DFT results

Calculations on a Zn atom (bonded to 4 O; 3.17 Å from the defect) at an O vacancy holding one H (charge -1; as H on metal; the missing O was bonded to 1 In, 1 Ga and 1 Zn; nearest metals In at 1.5 Å, Ga at 1.7 Å, Zn at 1.9 Å, Zn at 3.4 Å and Zn at 3.4 Å) in amorphous InGaZnO4 of low density (5.24 g/cm³) with HSE06 on r2SCAN geometries (remark: such values missed their lab check; a learned potential made the glass; metals trap two of the electrons, and in HSE06 such forms are almost never as stable as charge +1) yield a ⁶⁷Zn quadrupole coupling C_Q (eQV_zz/h) of -13.3 MHz.